DFT results

SrPbHf2O6 in Imm2 (+2% uniaxial strain along [001], other dimensions held) was studied in HSE, where its calculated E_g^dir equals 4.862 eV.

Pb2ZnO2Br2 in C2/m, #12 was studied in M06-SX, where its calculated E_g^dir equals 3.684 eV.